First-principles data

r²SCAN-D4/SMD//B3LYP-D4 run on silicon oxidation by aqueous H2SO5 in the cluster approximation (Si-Si bond of Si(SiH3)(OH)2-SiH3), 3 extra explicit H2O, preassociated etchant at 1 mol/L, concerted oxidation (remark: this method missed its lab check; the change with temperature is unreliable; another saddle is lower in this method) finished: base-10 logarithm of the per-bond Eyring rate in s⁻¹ at 80 °C and a pre-associated etchant concentration of 1 mol L⁻¹ = 1.5, base-10 logarithm of the per-bond Eyring rate in s⁻¹ at 130 °C and a pre-associated etchant concentration of 1 mol L⁻¹ = 1.7
r²SCAN-D4/SMD//B3LYP-D4 run on aqueous Si-Ge scission with the HF/H3O⁺ pair as the etchant (SiH(GeH3)2-GeH3 cluster for SiGe), microsolvated by 3 additional H2O, c(preassociated etchant) = 1 mol/L, direct path without an adduct (remark: this method missed its lab check; the change with temperature is unreliable; a lower path may exist; ωB97M-V's barriers for Ge and SiGe are far above those from measured etch rates) finished: base-10 logarithm of the per-bond Eyring rate in s⁻¹ at 80 °C and a pre-associated etchant concentration of 1 mol L⁻¹ = -9.1
PBE0-D3(BJ)/SMD//B3LYP-D4 run on Sn-O bond-breaking step in wet etching of a tin-oxo resist by aqueous H3PO4 (cluster model Sn(CH3)(OH)2-OSn(OH)2CH3), 1 M etchant, 3 more waters treated explicitly, bond from the metal to the incoming group forms first (remark: this method missed its lab check; the change with temperature is unreliable; a deeper minimum may come first, from which it would be higher; rough, as its top isn't a saddle; the metal has fewer neighbors than in many solids, so may react far more easily than its film; the metal may hold too few waters; ωB97M-V's barriers on metals are below measured ones; forms with a further bridge, which can be much lower, were left out) finished: base-10 logarithm of the per-bond Eyring rate in s⁻¹ at 80 °C and an etchant concentration of 1 mol L⁻¹ = 8.0
LC-ωPBE-D3(BJ)/SMD//B3LYP-D4 run on aqueous hydrolysis of the Si-O bond of Si(NH2)(OH)2-OSiH3 (SiON cluster model) assisted by H3PO4, 3 additional explicit H₂O, etchant at 1 mol L⁻¹, associative reaction path (remark: this method missed its lab check; the change with temperature is unreliable; probably overstates the barrier, as another protonated group would leave first; rough, as its top isn't a saddle) finished: base-10 logarithm of the per-bond Eyring rate in s⁻¹ at 80 °C and an etchant concentration of 1 mol L⁻¹ = 4.3, base-10 logarithm of the per-bond Eyring rate in s⁻¹ at 160 °C and an etchant concentration of 1 mol L⁻¹ = 5.8
r²SCAN-D4/SMD//B3LYP-D4 run on aqueous cleavage of the Si-O bond of Si(OH)3-OGe(OH)3 (a cluster model of SiGe's oxide) by HF2⁻ with NH4⁺, associative reaction path, 1 M etchant as a preformed complex, 3 added explicit waters (remark: this method missed its lab check; the change with temperature is unreliable) finished: base-10 logarithm of the per-bond Eyring rate in s⁻¹ at 80 °C and a pre-associated etchant concentration of 1 mol L⁻¹ = 5.6
DLPNO-CCSD(T)/CBS//B3LYP-D4 plus ωB97M-V/SMD solvation run on scission of the Si-N bond of Si(NH2)2(OH)-NHSiH3 (a Si3N4 model cluster) by HF2⁻ in aqueous solution, no extra explicit H2O, [etchant] = 1 M, associative mechanism (remark: this method missed its lab check; the change with temperature is unreliable; probably overstates the barrier, as another protonated group would leave first; with so few waters the barrier may be far off; ωB97M-V's Si-N barriers are far below those from measured etch rates) finished: base-10 logarithm of the per-bond Eyring rate in s⁻¹ at 80 °C and an etchant concentration of 1 mol L⁻¹ = 2.2
r²SCAN-D4/SMD//B3LYP-D4 run on the aqueous cleavage of the Si-Si bond of SiH2(NH2)-SiH3 (a cluster model of silicon-rich nitride) by water, 3 further explicit waters, in pure water, associative path (remark: this method missed its lab check; the change with temperature is unreliable) finished: log10 k (Eyring, per bond, k in s⁻¹, 80 °C, pure water) = 2.7, log10 k (Eyring, per bond, k in s⁻¹, 160 °C, pure water) = 3.1
r²SCAN-D4/SMD//B3LYP-D4 run on HF2⁻-mediated Ta–O bond scission in the Ta2O5 model cluster TaO(OH)2-OTaO(OH)2 in water, 1 M etchant, 3 more waters treated explicitly, bond from the metal to the incoming group forms first (remark: this method missed its lab check; the change with temperature is unreliable; the metal has fewer neighbors than in many solids, so may react far more easily than its film; the metal may hold too few waters; ωB97M-V's barriers on metals are below measured ones; forms with a further bridge, which can be much lower, were left out) finished: base-10 logarithm of the per-bond Eyring rate in s⁻¹ at 80 °C and an etchant concentration of 1 mol L⁻¹ = 3.6
PBE0-D3(BJ)/SMD//B3LYP-D4 run on aqueous cleavage of the Si-N bond of Si(SiH3)3-NHSiH3 (a cluster model of silicon-rich nitride) by water (helped by H3PO4), direct mechanism with no adduct intermediate, 3 additional explicit waters, etchant concentration 1 mol/L (remark: this method missed its lab check; the change with temperature is unreliable; ωB97M-V's Si-N barriers are far below those from measured etch rates) finished: base-10 logarithm of the per-bond Eyring rate in s⁻¹ at 80 °C and an etchant concentration of 1 mol L⁻¹ = 4.6, base-10 logarithm of the per-bond Eyring rate in s⁻¹ at 160 °C and an etchant concentration of 1 mol L⁻¹ = 4.3
ωB97M-V/C-PCM//B3LYP-D4 run on Si–H bond-breaking reaction of the model silicon cluster Si(SiH3)3-H with water in the aqueous phase, no further explicit waters, etchant at 1 mol/L, direct path with no adduct (remark: this method missed its lab check; the change with temperature is unreliable) finished: log10 k (Eyring, per bond, k in s⁻¹, 80 °C, pure water) = -15.7, log10 k (Eyring, per bond, k in s⁻¹, 160 °C, pure water) = -11.2
LC-ωPBE-D3(BJ)/SMD//B3LYP-D4 run on Si–Si bond scission in SiH(OH)2-SiH3 (Si cluster model) by aqueous F⁻ in the presence of NH4⁺, associative reaction path, 1 M etchant as a preformed complex, 3 added explicit waters (remark: this method missed its lab check; the change with temperature is unreliable) finished: base-10 logarithm of the per-bond Eyring rate in s⁻¹ at 80 °C and a pre-associated etchant concentration of 1 mol L⁻¹ = 1.1
PBE0-D3(BJ)/SMD//B3LYP-D4 run on OH⁻ attack on the Si-Si bond of Si(OH)3-SiH2BH3⁻ in water (cluster model of B-doped silicon), 3 additional explicit H₂O, etchant at 1 mol L⁻¹, associative reaction path (remark: this method missed its lab check; the change with temperature is unreliable; continuum solvation is poor at so high a charge) finished: base-10 logarithm of the per-bond Eyring rate in s⁻¹ at 80 °C and an etchant concentration of 1 mol L⁻¹ = -0.7
PBE0-D3(BJ)/SMD//B3LYP-D4 run on Si–N bond cleavage by H3PO4 together with H3O⁺ in the silicon nitride cluster model Si(NH2)(OH)2-N(SiH3)2 in aqueous solution, associative reaction path, 1 M etchant as a preformed complex, 3 added explicit waters (remark: this method missed its lab check; the change with temperature is unreliable; probably overstates the barrier, as another protonated group would leave first; ωB97M-V's Si-N barriers are far below those from measured etch rates) finished: base-10 logarithm of the per-bond Eyring rate in s⁻¹ at 80 °C and a pre-associated etchant concentration of 1 mol L⁻¹ = 7.1, base-10 logarithm of the per-bond Eyring rate in s⁻¹ at 160 °C and a pre-associated etchant concentration of 1 mol L⁻¹ = 7.7
ωB97M-V/C-PCM//B3LYP-D4 run on scission of the Si-N bond of Si(OH)3-NHSiH3 (a Si3N4 model cluster) by OH⁻ in aqueous solution, 2 additional explicit H₂O, etchant at 1 mol L⁻¹, associative reaction path (remark: this method missed its lab check; the change with temperature is unreliable; ωB97M-V's Si-N barriers are far below those from measured etch rates) finished: base-10 logarithm of the per-bond Eyring rate in s⁻¹ at 80 °C and an etchant concentration of 1 mol L⁻¹ = 4.7
PBE0-D3(BJ)/SMD//B3LYP-D4 run on aqueous-phase Ge-O bond scission by HF in the SiGe oxide model cluster Ge(OH)F2-OSiH3, 3 additional explicit H₂O, etchant at 1 mol L⁻¹, associative reaction path (remark: this method missed its lab check; the change with temperature is unreliable; another path, with a much lower barrier, may be taken instead) finished: base-10 logarithm of the per-bond Eyring rate in s⁻¹ at 80 °C and an etchant concentration of 1 mol L⁻¹ = 7.5
ωB97M-V/C-PCM//B3LYP-D4 run on aqueous cleavage of the Sn-O bond of Sn(CH3)2(OH)-OSn(OH)2CH3 (a cluster model of a tin-oxo resist) by OH⁻, with 3 extra water molecules treated explicitly, 1 mol L⁻¹ etchant, via hydrolysis (remark: this method missed its lab check; the change with temperature is unreliable; rough, as its top isn't a saddle; the metal has fewer neighbors than in many solids, so may react far more easily than its film; the metal may hold too few waters; ωB97M-V's barriers on metals are below measured ones; forms with a further bridge, which can be much lower, were left out) finished: base-10 logarithm of the per-bond Eyring rate in s⁻¹ at 80 °C and an etchant concentration of 1 mol L⁻¹ = 10.2